DFT results

a Si dangling bond bonded to three C atoms near the interface between nitrided SiO2 and the polar faces of 4H-SiC (0.7 Å into the 4H-SiC from interface 1, the Si face, (0001), of 4H-SiC against nitrided SiO2, total charge 0, reaction: Si-F + H2O → Si-OH + HF) was studied in RPBE + transition-state theory with a kT/h prefactor (remark: one path at one site in one model; an end point may not be fully relaxed; not checked against measurements), where its decadic logarithm of the ZPVE-corrected rate constant of the reverse reaction in s⁻¹ at 125 °C equals -9.0 and its decadic logarithm of the ZPVE-corrected rate constant of the reverse reaction in s⁻¹ at 400 °C equals 0.2.

a near-interface Si dangling bond with three Si back-bonds at HfSiO4/Si(001) (0.5 Å into the Si from interface 2, the lower (001) face of Si against HfSiO4, total charge +1, reaction: Si-H → bare Si + H in a nearby bond) was studied in HSE06 + transition-state theory with a kT/h prefactor (remark: one path at one site in one model; this method missed its lab check), where its decadic logarithm of the ZPVE-corrected rate constant of the reverse reaction in s⁻¹ at 125 °C equals 7.0 and its decadic logarithm of the ZPVE-corrected rate constant of the reverse reaction in s⁻¹ at 400 °C equals 9.7.

Within RPBE + transition-state theory with a kT/h prefactor, a threefold-coordinated Si with two O and one Si neighbours and an unpaired dangling bond, near the SiO2/Si(110) interface (1.4 Å into the amorphous SiO2 from interface 1, total charge 0, reaction: among the atoms of Si• + H2S, a step that breaks S-H and forms Si-H) (remark: one path at one site in one model; a more direct path may be much lower; the products have a lower arrangement; not checked against measurements) is found to have a decadic logarithm of the ZPVE-corrected rate constant of the reverse reaction in s⁻¹ at 125 °C of 10.1 and a decadic logarithm of the ZPVE-corrected rate constant of the reverse reaction in s⁻¹ at 400 °C of 11.5.